We ran r²SCAN shifted to the HSE06 gap on Li4CuOsO6 in C2 and found that its refractive index at 589 nm (along b) is 0.49, its refractive index at 589 nm (along a) is 0.84 and its refractive index at 589 nm (perpendicular to the ab plane) is 1.83.
We ran r²SCAN shifted to the HSE06 gap with spin–orbit coupling on YBiOSe2 in P4/nmm and found that its refractive index at 589 nm (across c) is 2.52 and its refractive index at 589 nm (along c) is 3.37.